* monoclinic ordered VS0.75Se0.75Te0.5 (space group Pm): PBE+D3(BJ) heat of formation -0.69 eV per atom
* B11 ZrAg: r²SCAN heat of formation -0.13 eV per atom